First-principles data

compound & space group & method & zero-point correction to E$_{g}$ from r2SCAN phonons, excluding lattice expansion [meV] & vibrational correction to E$_{g}$ at 300 K and fixed lattice constants from r2SCAN lattice dynamics [meV] \\
\hline
ordered Mg$_{0.25}$Zn$_{0.75}$O & Pmn2$_{1}$ & r2SCAN's harmonic phonons & -287 & -358 \\